Task: estimate the PET-MAD-S 1.6 (machine-learned potential) result for the (001) surface of TiGeSi [C2/c] (4.4 Å film).
Answer: surface energy per unit area 1.7 J/m²

Task: estimate the PBE result for the FeB-type manganese monoboride(001) surface [Pnma, #62] (8.1 Å film).
Answer: net magnetization 0.8 μB/atom

Q: What does TPSS give for Sn substituting for Al in C15 CaAl2 [Fd-3m] (1 in 16)?
A: The DOS within ~0.4 eV of EF is 0.485 states/eV per atom.

Task: estimate the PBE result for the (11-20) surface of WMo2CrN4 [P-3m1] (4.2 Å film) (remark: doubtful: it includes the strain energy of another functional's geometry).
Answer: surface energy per unit area 2.3 J/m²

Task: estimate the PBEsol+D3 result for the (001) surface of CsGaS2-mC16 [C2/c] (8.3 Å film).
Answer: conduction band minimum below the vacuum level 2.2 eV

Task: estimate the optB88-vdW result for the neutral C interstitial (C_i) in BaPtSi3 [I4mm, #107] (25-atom cell, from the pure elements) (remark: doubtful: it includes the strain energy of another functional's geometry).
Answer: E_f 1.4 eV

Q: What does EAM (force field) give for AuAg6 [R-3, #148]?
A: The lowest optical-branch frequency at the BZ center (negative for an imaginary mode) is 80.80 1/cm.

Task: estimate the revPBE+D3(BJ) result for the Cu3In2AlO6(100) surface [C2/m, #12] (14.1 Å film) (remark: doubtful: it includes the strain energy of another functional's geometry).
Answer: surface energy per unit area 2.0 J/m²

Task: estimate the PBEsol result for the AgAl(11-20) surface [P-6m2, #187] (8.8 Å film).
Answer: average nearest-neighbor distance 2.688 angstrom, distance between the top and bottom atomic planes of the slab 7.137 angstrom and minimum interatomic distance 2.653 angstrom

Task: estimate the PBE result for the B2 CoFe(110) surface (16.1 Å film).
Answer: average nearest-neighbor distance 2.437 angstrom, distance between the top and bottom atomic planes of the slab 14.14 angstrom and minimum interatomic distance 2.361 angstrom

Task: estimate the PBEsol result for the (11-20) surface of Ga2AlP2As [P3m1] (3.9 Å film).
Answer: surface energy per unit area 0.7 J/m²

Task: estimate the PW91 result for Nb3Ir [Pm-3n].
Answer: computed energy band gap 0.0 eV
In the lab, it shows a band gap of 0 eV (A15, a metal, no gap).